Calculated properties

compound	case	functional	remark	thermodynamically stable charge state for all Fermi levels in the Si0.75Ge0.25 gap [e]
a Si dangling bond (backed by three O) with added S near the interface of SiO2 on Si0.75Ge0.25(001) strained to Si	3.6 Å into the amorphous SiO2 from interface 2	r2SCAN meta-GGA	one site in one model; shallow levels aren't counted; a lower structure may be missing	-1